First-principles data

LDA predicts that Zn2GeS4(101) (I-42m) (9.3 Å film) has an EA of 3.88 eV.
SevenNet-0 (machine-learned potential) predicts that the neutral sodium self-interstitial in NaCuO2 (Cmcm) (32-atom cell, from the pure elements) has a formation energy E_f of -1.58 eV.
GGA-PBEsol predicts that LiAgTa2O6 (R3) has a length of lattice vector a of 5.344 angstrom and a lattice parameter c of 13.85 angstrom.
revPBE predicts that CaCo2P2(100) (I4/mmm) (3.9 Å film) (remark: doubtful: it includes the strain energy of another functional's geometry) has a surface formation energy of 1.39 J/m².
GGA-PBE gives an indium substitutional on palladium (site 4 of 4) in Pd7Ga3 (C2/m) (7.14% In) a DOS near E_F (about ±0.4 eV) of 0.338 states/eV per atom.
GGA-PBE gives Ag2CuSn(100) (Pmn21) (7.1 Å film) a surface formation energy of 0.63 J/m².
GGA-PBE gives Cd2Zn3Se4Te(100) (Imm2) (4.2 Å film) an E_vac − E_VBM of 5.57 eV.
GGA-PBE gives GaBSb2(11-20) (R3m) (6.1 Å film) a surface formation energy of 0.34 J/m².